First-principles data

compound; symmetry; method; net magnetization [μB/atom]
BZT (barium zinc tantalum oxide); -; HSE06; 0.00
Mn2CoBe3; P63/mmc, hexagonal; r2SCAN; 0.00